Computed values

gas-phase reaction MoCl3(OiPr)2 → MoCl2(OiPr)2 + Cl by a collision-limit estimate on PBE0-D3(BJ) (remark: not checked against measurements) → upper limit of log10 k∞ (k∞ in s⁻¹) at 200 °C -13.0, upper limit of log10 k∞ (k∞ in s⁻¹) at 300 °C -7.8, upper limit of log10 k∞ (k∞ in s⁻¹) at 400 °C -4.1
gas-phase reaction RhCp(chd) → Rh(chd) + Cp, chd: 1,3-cyclohexadiene by a collision-limit estimate on r2SCAN-D4//PBE0-D3(BJ) (remark: not checked against measurements; a structure keeps a stray imaginary mode) → upper limit of log10 k∞ (k∞ in s⁻¹) at 200 °C -27.9, upper limit of log10 k∞ (k∞ in s⁻¹) at 300 °C -19.4, upper limit of log10 k∞ (k∞ in s⁻¹) at 400 °C -13.5